## tetragonal Ag2InGaTe4 (I-42m), neutral Ag-on-Ga antisite (Ag_Ga), vs. pure elements, 32 atoms/cell
GGA-PBEsol results
defect formation energy: 1.19 eV

## rhombohedral La6IrO12 (R-3), neutral La vacancy defect (Vac_La), vs. pure elements, 38 atoms/cell
vdW-DF-C09 results
remark: doubtful: it includes the strain energy of another functional's geometry
defect formation energy: 12.33 eV

## MgPd3Cu2 (P-3m1), (10-10) surface, 3.7 Å film
HSE results
calculated bandgap: 0.00 eV

## monoclinic Sc4H11F (Cm), neutral Sc vacancy defect (Vac_Sc) (next to 11 H), cell size N_atoms = 32
r2SCAN+D3(BJ) results
calculated maximum gap around the Fermi energy: 0.290 eV
calculated energy of the lowest unoccupied state relative to the highest occupied state: 0.000 eV

## LaZrN2 (R-3m), neutral N vacancy, 28-atom cell
r2SCAN+SOC results
density of electronic states g(E) within roughly 0.4 eV on either side of the Fermi level: 0.307 states/eV per atom

## rhombohedral K4Ta3NbO12 (R-3m), K-site Ca (Ca_K) (site 1 of 2), site fraction 1/8
GGA-PBEsol results
substitutional energy: -1.74 eV

## monoclinic TlBC4N4 (C2/c), C-site P (P_C), site fraction 1/16
PBEsol+SOC results
total magnetic moment per cell: 1.001 Bohr magnetons
largest local spin magnetic moment μ_spin: 0.347 Bohr magnetons
largest absolute orbital contribution to an atom's magnetic moment: 0.000 Bohr magnetons

## hexagonal BaCaNi4Ge2 (P-6m2)
HSE results
remark: doubtful: it includes the strain energy of another functional's geometry
formation energy from the elements: -0.42 eV atom⁻¹

## L12 Pt3Ag (Pm-3m)
HSEsol results
density of electronic states g(E) within roughly 0.4 eV on either side of the Fermi level: 0.676 states/eV per atom

## trigonal YInSn (P3m1), (11-20) surface, d_slab = 6.9 Å
MACE-MPA-0 (machine-learned potential) results
surface energy per unit area: 0.59 J/m²

## Zr3TaTe8 (R-3m), sheet, 2 layers
r2SCAN+D3(BJ) results
average nearest-neighbour interatomic distance: 2.851 Å
thickness between the outermost atoms: 10.66 Å
avg. interlayer spacing: 7.018 Å

## NiBi2O6 (Pnnm), neutral Bi interstitial, 36-atom cell, from the pure elements
r²SCAN results
defect formation energy: -2.12 eV

## CdIn2O4 (I41/amd), Na substituting for Cd, 1 in 4
OFR2 results
remark: doubtful: it includes the strain energy of another functional's geometry
substitutional energy: 1.09 eV

## Ca3STe2 (P-3m1), neutral Ca interstitial, 24-atom cell, from the pure elements
GGA-PBEsol results
defect formation energy: 3.03 eV

## triclinic AuSbS2 (P-1), (001) surface, d_slab = 11.9 Å
HSE results
E_vac − E_CBM: 4.22 eV

## tetragonal KHBr2 (I4/mcm), (100) surface, d_slab = 14.5 Å
r²SCAN results
surface energy per unit area: 0.13 J/m²